Computed values

| crystal | space group | system | method | result |
|---|---|---|---|---|
| RuVO4 | Cmmm | (010) surface plane, film thickness 9.9 Å | LDA | calculated band gap 0.00 eV |
| RuAsP | Pmn21 | - | r²SCAN | calculated smallest direct gap 1.018 eV |